Calculated properties

When beta-Si<sub>3</sub>N<sub>4</sub>(0001) initially bearing 6.0 × 10¹⁴ F/cm² and 6.0 × 10¹⁴ NH/cm², with one N replaced by 3 F at each of 2.7 × 10¹⁴ sites/cm² (1.50 nm² supercell) is calculated with r2SCAN+rVV10 (remark: a rebuilt layer, which a real surface needn't reach; from a provisional projection; this coverage is unstable against its neighbours, or a lower structure was missed), the mean F-Si ICOHP for added fluorine bonded to 1 Si is -8.83 eV and the mean ICOBI per F–Si bond, added F with 1 Si neighbors is 0.65.
We ran r2SCAN+rVV10 on rearranged amorphous SiO<sub>2</sub> with free OH groups after adsorption of 5.5 HF/nm² (1.45 nm² supercell) (remark: a rebuilt layer, which a real surface needn't reach; from a provisional projection; one patch of a glass that a learned potential made) and found that its mean F-Si ICOHP for added fluorine bonded to 1 Si is -8.96 eV and its mean ICOBI per F–Si bond, added F with 1 Si neighbors is 0.66.
When silicon (111), monolayer hydrogen-terminated (one H per top Si atom), after 5.2 H per nm² are replaced by fluorine (1.15 nm² supercell) is calculated with r2SCAN+rVV10 (remark: from a provisional projection), the mean F-Si ICOHP for added fluorine bonded to 1 Si is -8.03 eV and the mean ICOBI per F–Si bond, added F with 1 Si neighbors is 0.66.
When Si0.5Ge0.5(100), with OH on each dimer's Si and H on its Ge, on alternate sides of the row, after replacing 1.6 OH per nm² by F (1.23 nm² cell) is calculated with r2SCAN+rVV10 (remark: from a provisional projection; one random arrangement of the alloy), the mean F-Si ICOHP for added fluorine bonded to 1 Si is -8.02 eV and the mean ICOBI per F–Si bond, added F with 1 Si neighbors is 0.65.